Computed values

Q: What does PBEsol give for MnIr2Al3 (P4/mmm) (-1.2% biaxial strain in the (110) plane)?
A: The unit-cell parameter a is 2.943 Å, the cell length c is 8.862 Å, the calculated density is 11.26 g/cm3, the ⟨d_NN⟩ is 2.521 Å, the min. Al–1NN distance is 2.494 Å and the longest center-to-vertex distance in the Al coordination polyhedron is 3.025 Å.

Task: estimate the MACE-MPA-0 (machine-learned potential) result for Co1 Ru3 Ti3 W1 (P4mm).
Answer: lowest zone-centre optic mode frequency (negative when imaginary) 67.54 cm^-1

Q: What does LDA (VWN) give for 1T-TiSeS?
A: The density of states within about 0.2 eV of the Fermi energy is 0.269 states/eV per atom and the average electron speed at the Fermi level is 3.204 10⁵ m/s.

Q: What does r2SCAN give for Zr2PtCo3Si4 (P-4m2)?
A: The density of states within about 0.2 eV of the Fermi energy is 0.466 states/eV per atom, the G_VRH is 91.87 GPa, the Young's modulus (Voigt–Reuss–Hill average) is 239.1 GPa, the C11 is 313.4 GPa, the C12 is 124.5 GPa and the C13 is 150.8 GPa.

Q: What does r2SCAN give for Cr10 Re1 W1 (P-1) (ε_biax = +3% in the (001) plane)?
A: The volume per atom is 12.5 Å³ per atom.

Task: estimate the SevenNet-l3i5 (machine-learned potential) result for Cs1 S2 Tm1 (R-3m) (ε_biax = -1% in the (0001) plane).
Answer: E_strained − E_unstrained 1.550 meV/atom and half-trace of the in-plane stress tensor (compression negative) -0.879 GPa

Task: estimate the PBEsol result for Nb1 Pd1 Ta1 (P4/nmm).
Answer: density of states within about 0.2 eV of the Fermi energy 0.766 states/eV per atom

Task: estimate the r2SCAN0 result for CSe2 (P42/mnm) (at 4 GPa).
Answer: calculated E_g^dir 3.170 eV

Task: estimate the mBEEF result for Ti3Co5 (P4/mmm).
Answer: density of states within about 0.2 eV of the Fermi energy 0.541 states/eV per atom, near-E_F spin polarization 5.46 % and highest spin moment of any atom 1.622 Bohr magnetons

Task: estimate the LDA result for Co5 Ni1 Te8 (F-43m).
Answer: density of states within about 0.4 eV of the Fermi energy 0.697 states/eV per atom

Task: estimate the r2SCAN result for Ni1 Pd1 Si1 Y2 (Imm2).
Answer: unit-cell parameter a 4.127 Å, b-axis lattice constant 8.532 Å, cell length c 5.384 Å, calculated density 6.500 g/cm3 and ⟨d_NN⟩ 2.630 Å

Q: What does MS-PBEl give for Bi1 Cu2 Mn1 Se4 (I-42m) (lattice fixed to that of Cu2InMnSe4)?
A: The net spin moment is 0.50 μ_B/atom.

Task: estimate the evGW0@r2SCAN result for F5 Ga1 Mg1 (C2/c) (-3.6% biaxial strain in (100), no Poisson relaxation).
Answer: calculated band gap 10.92 eV

Task: estimate the HSE06 result for Ga2ScAl3N4P2 (Cm) (+1% biaxial strain in the (001) plane).
Answer: unit-cell parameter a 17.87 Å, b-axis lattice constant 3.495 Å, cell length c 5.581 Å, calculated density 3.654 g/cm3, ⟨d_NN⟩ 2.008 Å and min. Sc–1NN distance 2.073 Å

Task: estimate the PBEsol result for Ag2 Au1 In1 Sc4 (R-3m).
Answer: C33 172.2 GPa, C44 29.02 GPa, Poisson's ratio (Hill) 0.341, polycrystalline longitudinal sound velocity 4.315 km s⁻¹, transverse elastic wave velocity in the polycrystal 2.118 km s⁻¹ and Θ_D (elastic) 261.8 K

Task: estimate the r2SCAN result for LaTlSeTe (P-6m2) (-1.6% biaxial strain in the (0001) plane).
Answer: calculated band gap 1.64 eV